First-principles data

Vashishta (force field) run on alpha-quartz SiO2, at 10 GPa finished: lowest optical phonon at the zone centre (negative if imaginary) = 144.6 cm⁻¹
SevenNet-l3i5 (machine-learned potential) run on PbSn2Si in R3m finished: lowest optical phonon at the zone centre (negative if imaginary) = 37.28 cm⁻¹
DFT (LDA) run on ZnCa3O4 in R-3m finished: lowest optical phonon at the zone centre (negative if imaginary) = 80.16 cm⁻¹
DFT-PBE run on rutile TiO2 in P42/mnm, +1.5% biaxial strain in the (100) plane finished: lowest optical phonon at the zone centre (negative if imaginary) = -150.2 cm⁻¹
PET-MAD-S 1.6 (machine-learned potential) run on BaGa2H2 in P-3m1, +3% uniaxial strain along [0001] finished: lowest optical phonon at the zone centre (negative if imaginary) = 94.08 cm⁻¹
DFT-PBEsol run on Ge3S2Se in P-3m1 finished: lowest optical phonon at the zone centre (negative if imaginary) = -85.87 cm⁻¹
PET-MAD-S 1.6 (machine-learned potential) run on CaHgBr3 in R3c finished: lowest optical phonon at the zone centre (negative if imaginary) = -86.94 cm⁻¹
DFT-PBEsol run on GeSi3O8 in Immm, -0.75% biaxial strain in the (001) plane finished: lowest optical phonon at the zone centre (negative if imaginary) = 194.5 cm⁻¹, mean electronic relative permittivity = 3.631, long-wavelength refractive index (mean over directions) = 1.906